Simulation summary

SevenNet-l3i5 (machine-learned potential) predicts that Sn6InCu (R-3, no. 148) (remark: doubtful: it relaxed to a cell whose proportions differ from the given one's by over 8%) has a formation energy of 0.08 eV per atom. PET-MAD-S 1.6+D3(BJ) (machine-learned potential) gives AgRbF6 (R-3, no. 148) (remark: without LO-TO splitting) a highest zone-center phonon of 609 cm⁻¹. PBEsol gives Hf5C4O (R-3m) (remark: doubtful: two programs disagree under PBEsol) a formation energy of -1.34 eV per atom. HSE06 predicts that Au3Ta (Pmmn, no. 59) has a volume of 17.2 Å³ per atom.